First-principles data

Sc3RuCoGa4 (P3), neutral Co interstitial, 27-atom cell | r²SCAN+rVV10 | D(E) averaged from about 0.4 eV below to about 0.4 eV above EF: 0.507 states/eV per atom
SrRh2O6 (P-31m), Pt substituting for Rh, 1 in 6 | optB88-vdW | D(E) averaged from about 0.4 eV below to about 0.4 eV above EF: 0.725 states/eV per atom | spin polarisation near the Fermi level: -0.50 % | total magnetization of the cell: 4.873 μ_B | largest on-site spin moment: 0.525 μ_B
gold bismuth sulfide (Au5BiS4) (P-1) | PET-MAD-S 1.6 (machine-learned potential) | ΔEf: -0.11 eV per atom
TiAl3-type Pd3In (I4/mmm), Sb substituting for Pd (site 2 of 2), 4.17% Sb | MS0 (remark: doubtful: the average over energy may be far from the value at the Fermi level itself, and can even change the other way) | D(E) averaged from about 0.4 eV below to about 0.4 eV above EF: 0.509 states/eV per atom
Au3InSb (P3m1) | r²SCAN | unit-cell parameter a: 4.660 Å | unit cell dimension c: 5.965 Å | calculated density: 12.25 g/cm^3 | mean nearest-neighbour (NN) spacing: 2.761 Å | mean Sb–neighbor distance (11 nearest neighbors): 3.195 Å
titanium platinum gallium antimonide (Ti2Pt2GaSb) (I-42d), Nb_Ti defect, substitution level 1/8 | vdW-DF3-opt2 | theoretical largest eigenvalue gap in the neighborhood of the Fermi level: 0.753 eV | theoretical energy separation between the highest filled and lowest empty states: 0.000 eV
TiSe2 (titanium diselenide) (P63/mmc), 2D slab, 3 ML | DFT-LDA (remark: doubtful) | electron work function: 5.62 eV
zirconium tantalum germanide (Zr3Ta2Ge3) (P63/mcm) | AM05 | D(E) averaged from about 0.4 eV below to about 0.4 eV above EF: 0.584 states/eV per atom
ordered Hg0.375Zn0.625S (Pm), neutral Vac_Hg defect (site 3 of 3), 32-site supercell, all Δμ = 0 relative to the elemental phases | MACE-MPA-0 (machine-learned potential) | defect formation enthalpy ΔHf: 1.73 eV
intermetallic Ta2Fe3Co, (10-10)-oriented film, thickness t ≈ 12 Å (ordered-cell indices) | HSE03 | net spin moment: 1.42 Bohr magnetons per atom
Ga5N3S3 (Pmm2) | PET-OMAD-S (machine-learned potential) | Voigt–Reuss–Hill shear modulus: 62.96 GPa | Hill Young's modulus EH: 156.4 GPa | maximum zone-centre phonon frequency ω_max of the modelled cell: 618.3 cm-1 | Poisson's ratio (Hill): 0.242 | polycrystalline longitudinal elastic wave velocity vl: 6.114 km s⁻¹ | polycrystalline shear wave velocity: 3.568 km s⁻¹
Cd2P2O7 (cadmium pyrophosphate) (P-1) | HSE12s+SOC | theoretical largest eigenvalue gap in the neighborhood of the Fermi level: 5.120 eV | theoretical energy separation between the highest filled and lowest empty states: 5.120 eV
intermetallic Mg2PdAl(0001) surface (P63/mmc), 4.3 Å thick layer | mBEEF (remark: doubtful: it includes the strain energy of another functional's geometry) | γ_surf: 0.90 J m⁻²
intermetallic NbMo(100) surface (P4/nmm), 6.8 Å thick layer | vdW-DF3-opt2 | D(E) averaged from about 0.2 eV below to about 0.2 eV above EF: 1.170 states/eV per atom
Ga2Al4P3As3 (Pm), neutral Vac_Al defect (site 1 of 4), calculated in a cell of 24 atoms | GGA-PBEsol (remark: doubtful) | total magnetization of the cell: 0.057 μ_B | largest on-site spin moment: 0.009 μ_B
intermetallic Ta11Nb(010) surface (Cmmm), 7.0 Å thick layer | r²SCAN+SOC (remark: doubtful: it includes the strain energy of another functional's geometry) | γ_surf: 2.63 J m⁻²
intermetallic V5Ir(100) surface (Cmmm), 8.5 Å thick layer | HSE | electron work function: 4.93 eV
Sr3Cu2Zn2As4 (P-3m1), neutral Cu-on-As antisite (3-fold site), 33-atom cell, from the pure elements | PET-MAD-S 1.6 (machine-learned potential) | defect formation enthalpy ΔHf: 3.47 eV
ordered Hg0.5Zn0.5S (Cm) | MACE-MPA-0 (machine-learned potential) | volume per atom: 23.3 Å^3/atom
Fr2WOCl5 (I4mm), N substituting for O, 1 in 4 | HSE | D(E) averaged from about 0.4 eV below to about 0.4 eV above EF: 0.250 states/eV per atom
iron bismuth oxide (FeBiO4) (I41md) | GGA-PBEsol | ΔEf: -1.09 eV per atom
intermetallic Nb2CoNi3 (P63/mmc), Fe_Co defect, substitution level 1/6 | r²SCAN | substitution energy E_sub: -0.01 eV
Cu2HgSiSTe3 (Cm), As_Te defect (site 1 of 2), substitution level 1/12 | PET-OMat-S+D3(BJ) (machine-learned potential) | substitution energy E_sub: 0.37 eV
strontium bismuth oxide (SrBi2O4) (C2/m), Cd_Bi defect (site 1 of 2), substitution level 1/8 | r²SCAN+rVV10 | unit-cell parameter a: 19.01 Å | b-axis length: 4.339 Å | volumetric strain based on volume per atom: -0.781 %
Y8GaGe3Te4 (R-3m) | r²SCAN | unit-cell parameter a: 8.460 Å | unit cell dimension c: 21.49 Å
CoSeBr (C2/m), 2D slab, 2 ML | DFT-LDA | IP: 5.19 eV
Ta2WMo (P4mm), (110) surface, 4.5 Å film | r²SCAN | γ_surf: 2.99 J m⁻²
Fe3Al (Fm-3m), Cd substituting for Fe (next to 8 Fe), 1 in 24 | GGA-PBEsol | D(E) averaged from about 0.4 eV below to about 0.4 eV above EF: 0.999 states/eV per atom | spin polarisation near the Fermi level: -29.67 % | largest on-site spin moment: 2.414 μ_B
palladium platinum antimonide (PdPt2Sb2) (R-3m) | MACE-MPA-0 (machine-learned potential) | volume per atom: 20.3 Å^3/atom
scandium iridium bismuth oxide (Sc2IrBiO8) (Cmmm), neutral Vac_O defect (next to 1 Bi, 1 Ir and 1 Sc), 24-site supercell, all Δμ = 0 relative to the elemental phases | r²SCAN+rVV10 (remark: not the ground state) | defect formation enthalpy ΔHf: 2.98 eV
intermetallic NbRu3, (0001)-oriented film, thickness ~9 Å, Cu replacing the outermost Ru atoms | GGA-PBEsol | mean nearest-neighbour (NN) spacing: 2.548 Å | out-of-plane distance between the outermost atoms: 6.370 Å | shortest interatomic distance between a substituted site and the remainder of the film: 2.613 Å
indium gallium phosphide (InGa2P3) (P2), neutral O_i defect, calculated in a cell of 24 atoms | GW (G0W0 from PBEsol) | theoretical largest eigenvalue gap in the neighborhood of the Fermi level: 1.894 eV | theoretical energy separation between the highest filled and lowest empty states: 1.894 eV